Simulation summary

gas-phase reaction Al(iBu)3 + HF → Al(iBu)2F + isobutane; CCSD(T)//PBE0-D3(BJ); reaction enthalpy at 298 K -197.5 kJ/mol
gas-phase reaction AsH2(iBu) → AsH + isobutane; r2SCAN-D4//PBE0-D3(BJ) (remark: not checked against measurements); reaction enthalpy at 298 K 119.6 kJ/mol
gas-phase reaction Nb(NtBu)(NMe2)3 → Nb(NtBu)H(NMe2)2 + MeN=CH2; ωB97M-V//PBE0-D3(BJ) (remark: not checked against measurements); reaction enthalpy at 298 K 177.4 kJ/mol; G(products) − G(reactants) at 298 K and 1 bar 122 kJ/mol; G(products) − G(reactants) at 500 K and 1 bar 82 kJ/mol; G(products) − G(reactants) at 700 K and 1 bar 43 kJ/mol
gas-phase ligand exchange NiCp2 + AlCl3 → NiCpCl + AlCpCl2; ωB97M-V//ωB97X-D3(BJ) (remark: not checked against measurements); enthalpy of reaction at 298 K 59.1 kJ/mol; Gibbs free energy of reaction at 100 °C and 1 bar 48.3 kJ/mol; Gibbs free energy of reaction at 200 °C and 1 bar 45.9 kJ/mol; Gibbs free energy of reaction at 300 °C and 1 bar 43.6 kJ/mol; Gibbs free energy of reaction at 400 °C and 1 bar 41.4 kJ/mol
the gas-phase reaction cyclo[CH2CH2CH2CHCH] → cyclo[CH2CHCH2CHCH] + H; RPBE//PBE0-D3(BJ) (remark: not checked against measurements); reaction enthalpy at 298 K 372.4 kJ/mol
the gas-phase reaction InH2(NiPr2) → InH + HNiPr2; CCSD(T)//PBE0-D3(BJ) (remark: not checked against measurements); reaction enthalpy at 298 K 11.6 kJ/mol
homogeneous gas reaction IrF6 + SiH3 → IrF5 + SiH3F (abstraction route); CCSD(T)//ωB97X-D3(BJ) (remark: the same calculation in ωB97M-V missed its lab check on transition metals' reaction enthalpies; a ground state's spin is unsure; strong spin-orbit coupling is left out); enthalpy of reaction at 298 K -313.6 kJ/mol
the gas-phase reaction Ir(hfac)(C2H4)2 + H2 → IrH(C2H4)2 + Hhfac, hfac: hexafluoroacetylacetonato; r2SCAN-D4//PBE0-D3(BJ) (remark: not checked against measurements); reaction enthalpy at 298 K 152.5 kJ/mol
gas-phase reaction InH2(NCO) → InH + HNCO; ωB97M-V//PBE0-D3(BJ) (remark: not checked against measurements); reaction enthalpy at 298 K 80.7 kJ/mol; G(products) − G(reactants) at 298 K and 1 bar 44 kJ/mol; G(products) − G(reactants) at 500 K and 1 bar 18 kJ/mol; G(products) − G(reactants) at 700 K and 1 bar -8 kJ/mol
gas-phase reaction B(OMe)3 + H2S → B(OMe)2(SH) + MeOH; ωB97M(2)//PBE0-D3(BJ) (remark: not checked against measurements); reaction enthalpy at 298 K 68.2 kJ/mol
gas-phase reaction HfCl4 + cyclo[NHSiH2NHSiH2] → Hf(NHSiH2NHSiH2Cl)Cl3, second reactant: a molecular model of a silazane ring of two Si; surface modeled: silicon nitride; r2SCAN-D4//ωB97X-D3(BJ) (remark: not checked against measurements; the new group bends back onto the metal, which a surface may not allow; a structure keeps a stray imaginary mode); enthalpy of reaction at 298 K -98.5 kJ/mol
gas-phase reaction HfF4 + H2O → HfF3(OH) + HF; r2SCAN-D4//PBE0-D3(BJ) (remark: not checked against measurements); reaction enthalpy at 298 K 43.8 kJ/mol
gas-phase insertion pathway from AlF3 + SiH2 to Al(SiH2F)F2; ωB97M-V//ωB97X-D3(BJ); enthalpy of reaction at 298 K -168.8 kJ/mol; Gibbs free energy of reaction at 100 °C and 1 bar -119.6 kJ/mol; Gibbs free energy of reaction at 200 °C and 1 bar -105.8 kJ/mol; Gibbs free energy of reaction at 300 °C and 1 bar -91.9 kJ/mol; Gibbs free energy of reaction at 400 °C and 1 bar -78.2 kJ/mol
gas-phase reaction Mo(NMe2)4 + HF → MoF(NMe2)3 + HNMe2; ωB97M(2)//PBE0-D3(BJ) (remark: not checked against measurements); reaction enthalpy at 298 K -44.4 kJ/mol
the gas-phase ligand exchange TaI5 + AlH(CH3)2 → TaHI4 + Al(CH3)2I; r2SCAN-D4//ωB97X-D3(BJ) (remark: not checked against measurements); enthalpy of reaction at 298 K -66.7 kJ/mol
the gas-phase reaction [CH3][N]1[SiH]2[N]([CH3])[C]12[CH3] → [CH3][N]1[Si]2[N]([CH3])[C]12[CH3] + H; CCSD(T)//PBE0-D3(BJ) (remark: not checked against measurements); reaction enthalpy at 298 K 304.9 kJ/mol
gas-phase reaction CoCp(CO) + Si(NH2)(OSiH3)3 → CoH(NHSi(OSiH3)3)Cp(CO), second reactant: a molecular model of an amino group on oxide; surface modeled: silicon oxynitride; PW6B95-D3(BJ)//ωB97X-D3(BJ) (remark: not checked against measurements); enthalpy of reaction at 298 K 40.3 kJ/mol
gas-phase oxidative addition Mo(CH2CHCH2)Cp(CO) + SiH2Cl2 → MoH(CH2CHCH2)(SiHCl2)Cp(CO); PW6B95-D3(BJ)//ωB97X-D3(BJ) (remark: the same calculation in ωB97M-V missed its lab check on transition metals' reaction enthalpies); enthalpy of reaction at 298 K -154.2 kJ/mol
reaction of Al(CH3)3 with CH3OH to form Al(CH3O)(CH3)2 and CH4 in the gas phase; r2SCAN-D4//ωB97X-D3(BJ); enthalpy of reaction at 298 K -150.0 kJ/mol
formation of RuH(dmbd)I(CO)2 by gas-phase oxidative addition of HI to Ru(dmbd)(CO)2, dmbd: 2,3-dimethylbutadiene; ωB97M-V//ωB97X-D3(BJ) (remark: this method missed its lab check on transition metals' reaction enthalpies; a species has a lower, rearranged form; the path may end in a higher isomer of the product); enthalpy of reaction at 298 K -154.8 kJ/mol; Gibbs free energy of reaction at 100 °C and 1 bar -93.4 kJ/mol; Gibbs free energy of reaction at 200 °C and 1 bar -76.7 kJ/mol; Gibbs free energy of reaction at 300 °C and 1 bar -60.1 kJ/mol; Gibbs free energy of reaction at 400 °C and 1 bar -43.6 kJ/mol
the gas-phase reaction Y(EtCp)3 + NH3 → Y(EtCp)2(NH2) + EtCpH; ωB97M-V//PBE0-D3(BJ) (remark: not checked against measurements); reaction enthalpy at 298 K 89.2 kJ/mol; G(products) − G(reactants) at 298 K and 1 bar 72 kJ/mol; G(products) − G(reactants) at 500 K and 1 bar 60 kJ/mol; G(products) − G(reactants) at 700 K and 1 bar 47 kJ/mol
TiF4 + SiHCl3 → Ti(SiCl3)F3 + HF (silylation, gas phase); PBE0-D3(BJ)//ωB97X-D3(BJ) (remark: not checked against measurements); enthalpy of reaction at 298 K 182.1 kJ/mol
gas-phase reaction (CH3)3CNH2 → CH3C(CH2)CH3 + NH3; RPBE//PBE0-D3(BJ) (remark: not checked against measurements); reaction enthalpy at 298 K 22.8 kJ/mol
gas-phase reaction SiBr(CH3)3 → SiBr(CH3)2 + CH3; optB88-vdW//PBE0-D3(BJ) (remark: not checked against measurements); reaction enthalpy at 298 K 362.3 kJ/mol